{"formula": "Fe3Nd2Ru3Si4", "sg": "#10", "xc": "DFT-PBEsol", "volumetric mass density [g/cc]": 8.104, "average nearest-neighbor distance [angstrom]": 2.460, "lattice parameter a [angstrom]": 5.172, "b lattice parameter [angstrom]": 7.240, "c-axis length [angstrom]": 5.351, "conventional unit-cell parameter β [deg]": 117.0}